* O on As's site with added H near the interface of Al2O3 on As-terminated In0.5Ga0.5As(001), 4.4 Å into the In0.5Ga0.5As from interface 1, the upper As-terminated (001) face of In0.5Ga0.5As against Al2O3: HISS (remark: one site in one model; its depth differs with its charge; the same calculation in HSE06 missed its lab check) transition level above valence band of In0.5Ga0.5As (+2/0) 0.39 eV